DFT results

r²SCAN predicts that Pt2IrTeSe5 [P2/m] has a phonon mean free path at 50% cumulative lattice thermal conductivity at 300 K (BTE, r2SCAN) of 108.8 nm and a four-phonon contribution to the total scattering rate of heat-carrying phonons at 300 K (BTE, r2SCAN) of 5.0 %.